According to SevenNet-0 (machine-learned potential), trigonal ScGaN2 (P3m1, no. 156) has a formation energy from the elements of -1.04 eV/atom.
According to PET-MAD-S 1.6+D3(BJ) (machine-learned potential), monoclinic Nb4As3P (C2, no. 5) has a formation energy from the elements of -0.90 eV/atom.
According to RPBE, orthorhombic Sn2SiGe3 (Imm2, no. 44) (+0.5% (001) biaxial strain) has an average DOS within approximately ±0.2 eV of the Fermi level of 0.042 states/eV per atom.
At the PET-OMAD-S (machine-learned potential) level, CdPt2 (Fd-3m) shows a bulk modulus of 183 GPa.